Calculated properties

When random substitution of aluminum by molybdenum in Al in Fm-3m (N_defects/N_sites = 12.0/100) is calculated with GGA-PBEsol, the typical nearest-neighbor distance d(Mo–Mo) is 3.08 angstrom, the typical nearest-neighbor distance from Mo to Al is 2.69 angstrom and the typical nearest-neighbor distance d(Al–Al) is 2.73 angstrom.